Calculated properties

Compound  Symmetry  System  Method  Remark  Result
amorphous SiO2 at a free-OH density of 1.4 nm⁻²  -  reaction Si* + CF3COOH(g) → Si(CF3COO)* + H* (on O) at a top Si atom (originally bonded to 4 O), 1.45 nm² cell  HSE06-D3(BJ)//r²SCAN+rVV10  not checked against measurements; a state may be metastable; one patch of a glass that a learned potential made; the site is in a strained three-membered ring; the surface is metastable, as it has a lower form  ΔE of ligand uptake -1.83 eV
IrSi  Pnma  Co migration by the vacancy mechanism, on Ir's site, paired with a vacancy of Ir, axes b < a < c  DFT (r2SCAN)  this method missed its lab check  Ea for diffusion at constant cv 2.88 eV
amorphous phase of In-Ga-Zn-O with 1:2:1 cation stoichiometry  -  O atom (neighbours Ga at 1.81 Å (which has 4 O), Zn at 2.04 Å (5 O), In at 2.11 Å (6 O)), defect-free, quenched sample 7, 1 eV broadening, energy scale calibrated to ZnO's measured peak  r²SCAN with a full core hole  not checked against measurements; a learned potential made the glass  peak absorption cross section at the oxygen K edge (1st peak out of 4) 1.03 Mb; oxygen K-edge photoabsorption cross section at peak 2 of 4 0.75 Mb; O K-edge absorption cross section at the 3rd of 4 peaks 0.84 Mb; photoabsorption cross-section σ at O K-edge peak 4 of 4 0.61 Mb
the gas-phase protolysis Cu(acac)2 + (CH3)2NNH2 → Cu(CH3N(CH3)NH)(acac) + Hacac  -  Hacac: acetylacetone (enol), acac: acetylacetonate  r²SCAN-D4//ωB97X-D3(BJ)  the same calculation in ωB97M-V missed its lab check on activation energies; the saddle lies below the separated products  enthalpy of the doublet transition state relative to the separated reactants at 298 K 27.7 kJ/mol
gaseous Ga(SiH3)  -  name: (silyl)gallium  G0W0@ωB97X-D3(BJ)//ωB97X-D3(BJ)  not checked against measurements  ionization energy of occupied level 2, counted from the highest, degenerate levels grouped 12.0 eV; ionization energy of occupied level 3, counted from the highest, degenerate levels grouped 12.8 eV; ionization energy of occupied level 4, counted from the highest, degenerate levels grouped 17.2 eV; ionization energy of occupied level 5, counted from the highest, degenerate levels grouped 26.5 eV
polar orthorhombic (Pca21) Hf0.5Zr0.5O2 with Sr on 3.12% of the cation sites and compensating vacancies on 1.56% of the O sites  -  clamped to the polar phase's (111) plane at 0% biaxial strain, in its own lowest orientation, one quasi-random Zr16Hf15SrO63 cell  DFT (PBEsol)  not checked against measurements  shortest pseudocubic lattice parameter 5.043 Å; second-longest pseudocubic lattice parameter 5.079 Å; max(apc, bpc, cpc) 5.251 Å
Au cluster of 6 atoms on the Si(111) surface, each top Si site bearing a single CH3  -  lowest form found, unreacted with the surface  r²SCAN+rVV10  this method missed its lab check; may include a change of the surface itself; an atom lies within the surface; includes the cost of raising sunken adatoms to the surface; the intact adatom is only metastable; rests on an intact structure that is metastable against reacting with the surface  cluster binding energy per atom vs. separated adatoms on the surface (positive = bound) 1.67 eV
amorphous HfO2 after 0.8 per nm² O-to-2 F replacements on the bare surface  -  recoil ejection of Hf from the surface, kick along the outward normal to the Hf atom, which has 5 Hf-O and 1 Hf-F bonds to the surface and lies 1.08 Å below the highest atom, 1.19 nm² cell at 0 K, one trajectory after a recoil of 19.77 eV, the departing fragment being the kicked atoms with any ligands that hung on them, less any that have broken away  r²SCAN molecular dynamics  a learned potential made the glass  inward force on the departing fragment at 109.08 fs 1.15 eV/Å; inward force on the departing fragment at 139.98 fs -2.65 eV/Å; inward force on the departing fragment at 170.22 fs 2.74 eV/Å; inward force on the departing fragment at 207.82 fs 1.19 eV/Å; inward force on the departing fragment at 246.99 fs 0.97 eV/Å
shorted metal-ferroelectric-metal structure of Pca2_1 ZrO2(001) with Ti-terminated TiN(111) as top and bottom electrodes  -  8 cation planes thick, rock-salt TiN strained to fit the film, abrupt single-domain model, polarization counted from cubic fluorite, with 1/2 O added and 1/2 H added for each outermost cation at its top interface  spin-polarized r²SCAN+rVV10 on geometries relaxed without spin  not checked against measurements  energy of the up-polarized state relative to the down-polarized state -0.30 J/m2
bixbyite In2O3  Ia-3  Mg on In's site next to N on O's site, charge +1, spin 1/2, on the In site with 6 O at a mean 2.19 Å, about C1 symmetry, nucleus: O with 4 In at 2.14 to 2.24 Å, 2.72 Å from the atom with the most spin  r²SCAN on HSE06 geometries  -  ¹⁷O quadrupolar coupling constant CQ 1.70 MHz; net spin within the atom's Voronoi cell 0.038 electrons
sinoite (disilicon dinitride oxide)  -  O-on-N antisite defect, net spin 0 μB at charge -1 and 1 μB at charge -2, in a metastable form at charge -2  HISS  one charge is never the lowest (negative U); such values missed their lab check  Franck-Condon photoionization energy for electron release from charge -2 1.97 eV; vertical emission energy for radiative capture of a hole by the defect in charge state -2 5.46 eV
monoclinic gallia  -  F dopant on an O site next to a Fe dopant on a Ga site, charge 0, spin 2, on the O site with 3 Ga at a mean 1.91 Å and the Ga site with 6 O at a mean 2.00 Å, about C1 symmetry, nucleus: F with 2 Ga at 1.90 to 2.13 Å and 1 Fe at 2.26 Å, part of the defect, 2.26 Å from the atom with the most spin  DD-PBE0 on HSE06 geometries  -  a_iso(¹⁹F) 61.1 MHz; anisotropic ¹⁹F hyperfine constant b (A∥ = a + 2b) 12.6 MHz; net spin within the atom's Voronoi cell 0.028 electrons
wurtzite gallium mononitride  P63mc, #186  F dopant on a N site next to a Sc dopant on a Ga site, net spin 0 μB at charge +2 and 1 μB at charge +1  DD-r²SCAN  one charge is never the lowest (negative U)  mass-weighted structural difference ΔQ = (Σ mi ΔR_i²)^½ between charge states +2 and +1 4.00 amu^½ Å; peak atomic displacement for the +2/+1 charge-state pair 0.73 Å
amorphous phase of In-Ga-Zn-O with 2:1:2 cation stoichiometry  -  Zn atom (bonded to 4 O; 3.55 Å from the defect) at an O vacancy (charge 0; the missing O was bonded to 3 In and 1 Zn; nearest metals In at 1.7 Å, Zn at 1.8 Å, In at 2.1 Å, In at 2.6 Å and Zn at 3.5 Å)  HSE06 on r²SCAN geometries  such values missed their lab check; a learned potential made the glass  electric quadrupole interaction constant C_Q(⁶⁷Zn) 16.4 MHz
B4 zinc monoxide  -  Pt dopant on a Zn site, in its lowest form at each charge  DFT (r2SCAN)  the spin is unsure; not checked against measurements  Ω_rel for q = +2 with EF at the valence-band maximum 13.5 Å^3; defect relaxation volume in charge state +2 at EF = E_CBM 16.8 Å^3; strain derivative of the defect formation energy, dE_f/dε, for biaxial tension in the (001) plane, q = +2, EF at the VBM -216 meV/%; formation energy change per unit tensile strain under [100] uniaxial stress, q = +2, EF at the valence band maximum -57 meV/%
amorphous phase of In-Ga-Zn-O with 1:3:6 cation stoichiometry  -  O atom (bonded to 1 In, 1 Ga and 2 Zn; 3.20 Å from the defect) at interstitial H (charge -1; as H on metal; nearest metals Zn at 1.6 Å, In at 2.2 Å, Zn at 2.6 Å, Ga at 2.7 Å and Ga at 3.1 Å)  DFT (r2SCAN)  such values missed their lab check; a learned potential made the glass; usually not the lowest form at this charge; includes a lasting rearrangement of the glass  nuclear quadrupole coupling constant C_Q of ¹⁷O 3.37 MHz; η (EFG) 0.54
amorphous phase of In-Ga-Zn-O with 5:1:6 cation stoichiometry  -  O atom (bonded to 4 In at 2.11 to 2.39 Å), defect-free, quenched sample 6  r²SCAN with semicore states  such values missed their lab check; a learned potential made the glass  nuclear quadrupole coupling constant C_Q of ¹⁷O -3.37 MHz
reaction CoCp(CO)2* + O* → Co(CO)2* + cyclo[CH(O)CHCHCHCH]* on Co(0001)  -  -  optB88-vdW//rev-vdW-DF2  this method puts whole depositions too far uphill  reaction energy relative to isolated adsorbed species, without coadsorbate interactions 1.16 eV
fluorinated cubic bixbyite Y2O3(111) (initial bridging F density 3.1 nm⁻²) at an adsorbed HF coverage of 2.1 nm⁻²  -  1.94 nm² cell  r²SCAN+rVV10  -  mean Bader charge before modification of surface Y bonded to 1 F of the added atoms 2.22 e; mean Bader charge of surface Y bonded to 1 added F, after modification 2.25 e; bond distance before modification, averaged over the intact back bonds to the F and O neighbors of surface Y that goes on to bind 1 added F 2.276 Å; average length of intact back bonds to F and O after modification, for surface Y bonded to 1 added F 2.314 Å
amorphous H12Si108 (a-Si:H, 10 at.% H)  -  reaction Si-H + CH3OH → Si-OCH3 + H2 of one molecule with one Si-H bond, at one 1.49 Å bond picked as typical, with the attacked Si bonded to 1 H and 3 Si, and the leaving H to 1 Si  r²SCAN+rVV10  barely checked against measurements; a learned potential made the glass; some cells of the glass have a lower form; probably about 0.2 eV too low, to judge by coupled cluster on molecules  saddle-point energy (isolated molecule + pristine glass taken as zero) 1.69 eV
hexagonal La2O3  P-3m1  Fe on La's site, charge 0, spin 5/2, about C3v symmetry, nucleus: La with 7 O at 2.37 to 2.77 Å, 3.93 Å from the atom with the most spin, mean of 6 alike  PBEsol on HSE06 geometries  -  net spin within the atom's Voronoi cell 0.009 electrons
reaction Ru(Me-amd)2(CO)2* → Ru(CH3NC(CH3)NCH2)(Me-amd)(CO)2* + H* on Al-terminated RuAl(100) precovered with 4.3 C2H5 per nm²  -  1.61 nm² cell, Me-amd: N,N'-dimethylacetamidinate  r²SCAN+rVV10//rev-vdW-DF2  the same calculation in rev-vdW-DF2 missed its lab check on clean surfaces' barriers; it binds differently on the clean surface  transition-state energy relative to that on the clean surface, both referenced to the gas phase 0.92 eV
a-In-Zn-O (In:Zn = 1:3) containing an Cl_i defect  -  mean over sites  DD-PBE0 + transition-state theory with r²SCAN prefactors  a learned potential made the glass; not checked against measurements; a lower hop is often missed; one hop doesn't show how mobile it is  log10 of the lowest-barrier Cl jump rate, s⁻¹, charge state -1, T = 100 °C -5.0; log10 of the lowest-barrier Cl jump rate, s⁻¹, charge state -1, T = 250 °C 0.0; log10 of the lowest-barrier Cl jump rate, s⁻¹, charge state -1, T = 400 °C 2.8
BH3(ads) → BH2(ads) + H(ads) on Mo(321) at a F precoverage of 10.8 nm⁻²  -  1.11 nm² cell  r²SCAN+rVV10//rev-vdW-DF2  not checked against measurements; the layer rearranges into a higher form than its reference, and a lower one may exist  reaction energy relative to isolated adsorbed species, without coadsorbate interactions -0.06 eV